First-principles data

## a-InGaZnO4, O atom (bonded to 2 In and 2 Zn; 3.08 Å from the defect) at interstitial H (charge -1; as a hydroxyl; nearest metals Ga at 2.2 Å, Zn at 2.3 Å, Ga at 2.7 Å, Ga at 2.7 Å and In at 3.0 Å)
r²SCAN results
remark: such values missed their lab check; a learned potential made the glass; metals trap two of the electrons, and in HSE06 such forms are almost never as stable as charge +1
NQCC C_Q for ¹⁷O: 1.84 MHz
asymmetry ηQ of the quadrupole coupling tensor: 0.82